{"compound": "the reaction MoOCl4* → MoOCl3* + Cl* on Mo(110)", "method": "optB88-vdW//rev-vdW-DF2", "remark": "this method puts whole depositions too far uphill", "reaction energy with each species adsorbed separately [eV]": -1.06}
{"compound": "step from cyclo[C(CH₂CH₃)CH(O)CHCHCHCH]* and O* (initial state) to cyclo[C(CH₂CH₂)CH(O)CHCHCHCH]* and OH* (final state) on the Ru(101̄1) facet", "method": "rev-vdW-DF2", "remark": "not checked against measurements", "reaction energy with each species adsorbed separately [eV]": 0.23}